* Ag4 Cu1 Ni4 (space group C2/m): PET-OMat-S (machine-learned potential) Hill shear modulus 35.12 GPa, Hill Young's modulus E_H 96.24 GPa, highest Γ-point phonon frequency of the simulation cell 263.6 cm^-1, mixing enthalpy with respect to C2/m Ag₄Cu₅ and C2/m Ag₄Ni₅ 13.03 meV per atom, Poisson's ratio (Hill) 0.370, isotropic aggregate V_P 4.200 km s⁻¹
* C3 Cr2 Ti2 (space group R-3m): MACE-MPA-0 (machine-learned potential) (remark: doubtful: the cell is unstable against strain in DFT) Hill shear modulus 76.11 GPa, Hill Young's modulus E_H 203.0 GPa, second-order elastic constant C11 338.4 GPa, second-order elastic constant C12 135.1 GPa, second-order elastic constant C13 135.5 GPa, second-order elastic constant C33 342.8 GPa
* Hg1 S3 Se1 Te1 Zn4 (space group Pm): Stillinger-Weber (force field) Hill shear modulus 25.83 GPa, Hill Young's modulus E_H 70.45 GPa, highest Γ-point phonon frequency of the simulation cell 440.1 cm^-1, mixing enthalpy with respect to R3m HgZn₄Se₄Te and R3m HgZn₄S₄Te 8.339 meV per atom, Poisson's ratio (Hill) 0.364, isotropic aggregate V_P 4.680 km s⁻¹
* Ag3 Au1 S4 Sn2 Te2 (space group P1): PET-OMAD-S+D3(BJ) (machine-learned potential) Hill shear modulus 9.74 GPa, Hill Young's modulus E_H 26.73 GPa, highest Γ-point phonon frequency of the simulation cell 366.9 cm^-1, Poisson's ratio (Hill) 0.372, isotropic aggregate V_P 2.725 km s⁻¹, transverse acoustic velocity v_T in polycrystalline form 1.229 km s⁻¹
* La2 P1 Te1 (space group R3m): PET-OMat-S (machine-learned potential) Hill shear modulus 32.21 GPa, Hill Young's modulus E_H 81.84 GPa, second-order elastic constant C11 90.65 GPa, second-order elastic constant C12 35.90 GPa, second-order elastic constant C13 43.85 GPa, second-order elastic constant C33 110.9 GPa
* Ag3 As1 K3 Sb1 (space group R3m): hybrid DFT (HSE06) Hill shear modulus 9.24 GPa, Hill Young's modulus E_H 24.22 GPa, mixing enthalpy with respect to R-3m K₃Ag₃Sb₂ and R-3m K₃Ag₃As₂ 3.585 meV per atom, Poisson's ratio (Hill) 0.310, isotropic aggregate V_P 2.778 km s⁻¹, transverse acoustic velocity v_T in polycrystalline form 1.456 km s⁻¹
* B1 In3 P4 (space group Pmm2): PET-OMAD-S (machine-learned potential) Hill shear modulus 37.47 GPa, Hill Young's modulus E_H 96.55 GPa, highest Γ-point phonon frequency of the simulation cell 647.7 cm^-1, Poisson's ratio (Hill) 0.288, isotropic aggregate V_P 5.181 km s⁻¹, transverse acoustic velocity v_T in polycrystalline form 2.826 km s⁻¹
* S10 Ta3 V1 (space group Pm): PET-MAD-S 1.6+D3(BJ) (machine-learned potential) Hill shear modulus 11.24 GPa, Hill Young's modulus E_H 29.43 GPa, highest Γ-point phonon frequency of the simulation cell 608.0 cm^-1, Poisson's ratio (Hill) 0.309
* Co3 In2 Ni3 (space group Fmmm): SevenNet-0 (machine-learned potential) Hill shear modulus 48.12 GPa, Hill Young's modulus E_H 131.1 GPa, highest Γ-point phonon frequency of the simulation cell 249.1 cm^-1, Poisson's ratio (Hill) 0.362, isotropic aggregate V_P 4.921 km s⁻¹, transverse acoustic velocity v_T in polycrystalline form 2.287 km s⁻¹
* Hf1 Mo1 N1 (space group P4/nmm): MACE-MPA-0 (machine-learned potential) Hill shear modulus 129.2 GPa, Hill Young's modulus E_H 339.0 GPa, second-order elastic constant C11 476.9 GPa, second-order elastic constant C12 192.8 GPa, second-order elastic constant C13 209.0 GPa, second-order elastic constant C33 530.2 GPa
* Fe3 Pd1 Pt2 (space group P2/m): PET-OMat-S (machine-learned potential) Hill shear modulus 133.4 GPa, Hill Young's modulus E_H 324.8 GPa, Poisson's ratio (Hill) 0.217, isotropic aggregate V_P 5.104 km s⁻¹, transverse acoustic velocity v_T in polycrystalline form 3.067 km s⁻¹, elastic Debye temperature θ_D 430.0 K
* Co1 V11 (space group Immm): PET-OMat-S (machine-learned potential) Hill shear modulus 30.12 GPa, Hill Young's modulus E_H 85.58 GPa, Poisson's ratio (Hill) 0.421, isotropic aggregate V_P 5.803 km s⁻¹, transverse acoustic velocity v_T in polycrystalline form 2.146 km s⁻¹, elastic Debye temperature θ_D 307.6 K
* Pd1 Ru1 Sn2 Ta2 (space group I-42d): hybrid DFT (HSE06) Hill shear modulus 75.30 GPa, Hill Young's modulus E_H 197.8 GPa, second-order elastic constant C11 263.3 GPa, second-order elastic constant C12 131.4 GPa, second-order elastic constant C13 132.6 GPa, second-order elastic constant C33 267.6 GPa
* Ag1 Au1 Ca1 Pd1 (space group I-4m2): PET-OMat-S (machine-learned potential) Hill shear modulus 34.42 GPa, Hill Young's modulus E_H 90.45 GPa, second-order elastic constant C11 106.9 GPa, second-order elastic constant C12 61.55 GPa, second-order elastic constant C13 68.31 GPa, second-order elastic constant C33 123.3 GPa
* Au1 Ba1 Bi2 Pt1 (space group P2₁/m): PET-OMAD-S (machine-learned potential) Hill shear modulus 19.82 GPa, Hill Young's modulus E_H 54.27 GPa, Poisson's ratio (Hill) 0.369, isotropic aggregate V_P 2.844 km s⁻¹, transverse acoustic velocity v_T in polycrystalline form 1.295 km s⁻¹, elastic Debye temperature θ_D 145.6 K
* Co4 Fe4 Pt1 (space group Imm2): PET-OMat-S (machine-learned potential) Hill shear modulus 45.06 GPa, Hill Young's modulus E_H 123.2 GPa, highest Γ-point phonon frequency of the simulation cell 267.7 cm^-1, Poisson's ratio (Hill) 0.367, isotropic aggregate V_P 4.593 km s⁻¹, transverse acoustic velocity v_T in polycrystalline form 2.107 km s⁻¹